SnO2 [P3_221] was studied in GGA-PBEsol, where its frequency of the highest optical mode at Γ in the computed cell equals 760.3 1/cm.

Ge2TeSe4S2 [C2] was studied in rVV10, where its cell volume per atom equals 25 Å3/atom.

Ba2MgF6 [I4/mmm] (+0.75% biaxial strain in the (001) plane) was studied in GGA-PBEsol, where its lowest zone-center optical phonon frequency (negative if imaginary) equals 71.14 1/cm, its mean high-frequency relative permittivity equals 2.554, its n∞ (orientational average) equals 1.598 and its birefringence (ne − no) equals -0.015.

In3BP3As [Amm2] was studied in PET-MAD-S 1.6 (machine-learned potential), where its lowest zone-center optical phonon frequency (negative if imaginary) equals 53.09 1/cm, its average κL at 300 K equals 11.41 W m⁻¹ K⁻¹ and its κl,avg (300 K, no isotope scattering) equals 11.44 W m⁻¹ K⁻¹.

Within PET-OMAD-S (machine-learned potential), TaMoSi2C4 [P3m1] (under 4 GPa) is found to have a cell volume per atom of 12 Å3/atom.

HfNbCSn [P6_3mc] was studied in GGA-PBEsol, where its cell volume per atom equals 16 Å3/atom.

SrMgNH [R3m] was studied in r²SCAN, where its theoretical band gap Eg equals 1.9 eV.

Sn2GePb5 [Cmm2] was studied in GGA-PBEsol, where its cell volume per atom equals 37 Å3/atom.

Ba2SrTeO6 [R-3] was studied in LDA, where its cell volume per atom equals 15 Å3/atom.

Within AM05, TaAs [I4_1md] ([001] axis strained uniaxially by +1%) is found to have a cell volume per atom of 17 Å3/atom.

Within PET-OMat-S (machine-learned potential), ScAuCu [Cmcm] is found to have a lowest zone-center optical phonon frequency (negative if imaginary) of 58.50 1/cm.

TaW2MoN4 [Amm2] was studied in PET-MAD-S 1.6 (machine-learned potential), where its K0 equals 295 GPa.